Simulation summary

BaPdZn3 [I4mm, #107] by r2SCAN meta-GGA -> formation energy -0.36 eV/atom
LaCoGa5 [P4/mmm] by GAM -> formation energy -0.43 eV/atom
Na2Cu2ZrTe4 [C2/m] by r2SCAN meta-GGA -> formation energy -0.78 eV/atom
Sr2AlO4 [I4/mmm] by r2SCAN meta-GGA -> formation energy -2.90 eV/atom
ZnNiSb [F-43m] by rev-vdW-DF2 -> formation energy -0.22 eV/atom
YTlGeCl6 [P312, #149] by SevenNet-l3i5 (machine-learned potential) -> formation energy -1.56 eV/atom
Hf2CSb [P6_3/mmc, #194] by MACE-MPA-0 (machine-learned potential) -> formation energy -0.80 eV/atom
Mg2ScWO6 [C2/m] by r2SCAN meta-GGA -> formation energy -2.79 eV/atom
YZrInGa [P4mm, #99] by TPSS -> formation energy -0.50 eV/atom
AuMnSb [P4/nmm, #129] by MACE-MPA-0 (machine-learned potential) (remark: not the ground state) -> formation energy 0.18 eV/atom
Au7Ge [Fm-3m, #225] by r2SCAN meta-GGA -> formation energy 0.08 eV/atom
TiAl5Mo3Ni3 [Cmm2, #35] by r2SCAN meta-GGA -> formation energy -0.38 eV/atom
TaV5 [Cmmm] by MACE-MPA-0 (machine-learned potential) -> formation energy 0.04 eV/atom
HfVAl2 [P4/mmm, #123] by r2SCAN meta-GGA -> formation energy -0.27 eV/atom
TaVMoRu [F-43m] by HSE06 hybrid DFT -> formation energy -0.40 eV/atom
Ba2CaRuSe6 [I4/m, #87] by DFT-LDA (remark: doubtful: it includes the strain energy of another functional's geometry) -> formation energy -1.14 eV/atom